BiSc5Te4 (Immm) was studied in r²SCAN+rVV10, where its ε_2^inter(0.5 eV) equals 13, its ε_2^inter(0.75 eV) equals 5.7, its ε_2^inter(1 eV) equals 4.4, its ε_2^inter(1.25 eV) equals 4.8, its ε_2^inter(1.5 eV) equals 4.8 and its ε_2^inter(2 eV) equals 5.7.
In6Ga7 (R-3m) was studied in r²SCAN, where its ε_2^inter(0.5 eV) equals 239, its ε_2^inter(0.75 eV) equals 164, its ε_2^inter(1 eV) equals 93, its ε_2^inter(1.25 eV) equals 55, its ε_2^inter(1.5 eV) equals 35 and its ε_2^inter(2 eV) equals 14.
Ba₂GaSbAs (P2₁/m, #11) was studied in r²SCAN+rVV10, where its ε_2^inter(3 eV) equals 9.6 and its ε_2^inter(5 eV) equals 7.3.
Sc₂S (P6₃/mmc, #194) was studied in r²SCAN, where its ε_2^inter(0.5 eV) equals 8.6, its ε_2^inter(0.75 eV) equals 9.1, its ε_2^inter(1 eV) equals 18, its ε_2^inter(1.25 eV) equals 18, its ε_2^inter(1.5 eV) equals 16 and its ε_2^inter(2 eV) equals 11.
Within r²SCAN+rVV10, FrPd₂Cl₈ (P2/m, #10) is found to have an ε_2^inter(0.5 eV) of 1.7, an ε_2^inter(0.75 eV) of 1.6, an ε_2^inter(1 eV) of 1.4, an ε_2^inter(1.25 eV) of 1.8, an ε_2^inter(1.5 eV) of 2.0 and an ε_2^inter(2 eV) of 4.3.
NaAuSnTe2 (P2/c) was studied in r²SCAN+rVV10, where its ε_2^inter(3 eV) equals 16 and its ε_2^inter(5 eV) equals 6.6.
Within r²SCAN, B2 TiTc is found to have an ε_2^inter(3 eV) of 31 and an ε_2^inter(5 eV) of 18.
LaPdPtSb₂ (P4/nmm, #129) was studied in r²SCAN, where its ε_2^inter(3 eV) equals 11 and its ε_2^inter(5 eV) equals 7.2.
MgZrRhZn (F4̄3m, #216) was studied in r²SCAN, where its ε_2^inter(3 eV) equals 16 and its ε_2^inter(5 eV) equals 8.8.
Within r²SCAN, Fe4NiPt4 (I4/mmm) is found to have an ε_2^inter(3 eV) of 17 and an ε_2^inter(5 eV) of 6.5.
LaPdAu₃ (P2₁/m, #11) was studied in r²SCAN, where its ε_2^inter(3 eV) equals 12 and its ε_2^inter(5 eV) equals 8.2.
Within r²SCAN, Mg₂Ni₃Al (R3̄m, #166) is found to have an ε_2^inter(0.5 eV) of 57, an ε_2^inter(0.75 eV) of 81, an ε_2^inter(1 eV) of 62, an ε_2^inter(1.25 eV) of 39, an ε_2^inter(1.5 eV) of 24 and an ε_2^inter(2 eV) of 16.
Sr₂MgPd₃Sn₄ (P4̄m2, #115) was studied in r²SCAN, where its ε_2^inter(0.5 eV) equals 64, its ε_2^inter(0.75 eV) equals 35, its ε_2^inter(1 eV) equals 25, its ε_2^inter(1.25 eV) equals 19, its ε_2^inter(1.5 eV) equals 17 and its ε_2^inter(2 eV) equals 7.7.
Within r²SCAN, Ba₂LaAu (P4mm, #99) is found to have an ε_2^inter(3 eV) of 4.8 and an ε_2^inter(5 eV) of 4.5.
Sc₂PtSn (P4/mmm, #123) was studied in r²SCAN, where its ε_2^inter(0.5 eV) equals 29, its ε_2^inter(0.75 eV) equals 33, its ε_2^inter(1 eV) equals 29, its ε_2^inter(1.25 eV) equals 34, its ε_2^inter(1.5 eV) equals 29 and its ε_2^inter(2 eV) equals 16.
LiNb₂B₆ (P6/mmm, #191) was studied in r²SCAN, where its ε_2^inter(3 eV) equals 15 and its ε_2^inter(5 eV) equals 9.5.